symmetric tilt boundary of a Σ5 (210)[001] fcc Ir bicrystal | r2SCAN + Landauer transport (remark: this method missed its lab check; may not be converged) | Sharvin-corrected specific resistance: 0.458 fΩ m² | average probability of electron reflection: 48.4 % | specific Landauer conductance (per unit area): 1.058 ×10¹⁵ S/m²
bcc W(110)/O (3.5 atoms/nm²)/bcc W(110) interface, stack order bottom → top, close-packed rows ∥ | PBEsol + spin-orbit coupling + Landauer transport (remark: the same calculation in r2SCAN missed its lab check on sharp joins of pure metals; an idealized interface) | Sharvin-corrected specific resistance: 0.673 fΩ m² | average probability of electron reflection: 33.4 % | specific Landauer conductance (per unit area): 0.4967 ×10¹⁵ S/m²